{"compound": "Mn3Ni20P6", "space_group": "Fm-3m", "system": "(111) surface", "method": "r²SCAN", "surface formation energy [J/m²]": 1.74}